First-principles data

At the ωB97M-V//ωB97X-D3(BJ) level, the product complex of the gas-phase abstraction Rh(Me-amd)(CO)2 + O → Rh(CH3NC(CH2)NCH3)(CO)2 + OH (triplet; Me-amd: N,N'-dimethylacetamidinate) (remark: not checked against measurements) shows an enthalpy at 298 K relative to the separated reactants of -125.6 kJ/mol.
At the r2SCAN-D4//ωB97X-D3(BJ) level, the reactant complex of the gas-phase insertion SiH(N(CH3)2)3 + GeH2 → CH3N(CH3)Si(GeH3)(N(CH3)2)N(CH3)CH3 (S = 0) (remark: not checked against measurements) shows an enthalpy at 298 K relative to the separated reactants of -106.9 kJ/mol.
According to PW6B95-D3(BJ)//ωB97X-D3(BJ), the RC for the gas-phase protolysis Sc(N(CH₃)₂)3 + HCOOH → Sc(N(CH₃)₂)2(HCOO) + HN(CH₃)₂ (S = 0) (remark: not checked against measurements) has an enthalpy at 298 K relative to the separated reactants of -58.3 kJ/mol.
According to ωB97M-V//ωB97X-D3(BJ), the reactant complex of the gas-phase reaction Ru(cyclo[CHCHCHCHN])(EtCp) + SiH(OSiH3)3 → RuH(cyclo[CHCHCHCHN]) + Si(OSiH3)3(cyclo[C(CH2CH3)CHCHCHCH]) (singlet; second reactant: a molecular model of a hydride; surface modeled: silica) (remark: not checked against measurements) has an enthalpy at 298 K relative to the separated reactants of -36.9 kJ/mol.
At the PBE0-D3(BJ)//ωB97X-D3(BJ) level, the reactant complex of the gas-phase ligand exchange RhF6 + TiCl4 → RhClF5 + TiCl3F (quartet) (remark: not checked against measurements) shows an enthalpy at 298 K relative to the separated reactants of -133.3 kJ/mol.
At the r2SCAN-D4//ωB97X-D3(BJ) level, the reactant complex (RC) of the oxidative addition Mo(CH₂CHCHCH₂)₂(g) + HCl(g) → MoH(CH₂CHCHCH₂)₂Cl(g) (spin multiplicity 3) (remark: not checked against measurements) shows an enthalpy at 298 K relative to the separated reactants of -11.1 kJ/mol.
According to r2SCAN-D4//ωB97X-D3(BJ), the reactant complex of the gas-phase abstraction Cu(Me-amd) + H → Cu(CH3NC(CH3)NCH2) + H2 (doublet; Me-amd: N,N'-dimethylacetamidinate) (remark: not checked against measurements) has an enthalpy at 298 K relative to the separated reactants of -227.3 kJ/mol.
According to PW6B95-D3(BJ)//ωB97X-D3(BJ), the reactant complex of the gas-phase silylation Cu(acac)2 + SiH2Cl2 → Cu(SiHCl2)(acac) + Hacac (doublet; Hacac: acetylacetone (enol), acac: acetylacetonate) (remark: not checked against measurements) has an enthalpy at 298 K relative to the separated reactants of -25.4 kJ/mol.
At the PBE0-D3(BJ)//ωB97X-D3(BJ) level, the product complex (PC) for the ligand exchange GaH(CH₃)₂(g) + AlH₃(g) → GaH₂(CH₃)(g) + AlH₂(CH₃)(g) (S = 0) (remark: not checked against measurements) shows an enthalpy at 298 K relative to the separated reactants of -146.3 kJ/mol.
According to PBE0-D3(BJ)//ωB97X-D3(BJ), the gas-phase adduct of SiHCl(OH)₂ with H₂O preceding protonolysis to SiH(OH)₃ and HCl (S = 0) (remark: not checked against measurements) has an enthalpy at 298 K relative to the separated reactants of -29.2 kJ/mol.
According to PBE0-D3(BJ)//ωB97X-D3(BJ), the product complex of the gas-phase ligand exchange Cu(P(CH3)3)(acac) + Al(CH3)3 → Cu(P(CH3)3)(CH3) + Al(acac)(CH3)2 (singlet; acac: acetylacetonate) (remark: not checked against measurements) has an enthalpy at 298 K relative to the separated reactants of -144.8 kJ/mol.
At the PW6B95-D3(BJ)//ωB97X-D3(BJ) level, an intermediate of the gas-phase ligand exchange Mo((CH3)3CN)2Cl2 + AlH3 → MoH((CH3)3CN)2Cl + AlH2Cl (singlet, with both the old and the new bonds) (remark: not checked against measurements) shows an enthalpy at 298 K relative to the separated reactants of -128.3 kJ/mol.